{"compound": "H interstitial in low-density amorphous InGaZnO4 (5.24 g/cm³)", "system": "168-atom supercell, sample 1", "method": "DD-PBE0", "remark": "a learned potential made the glass; the activation energy is too high, to judge by measurements", "effective long-range hopping barrier with the deepest site as energy zero, charge +1 [eV]": 1.23}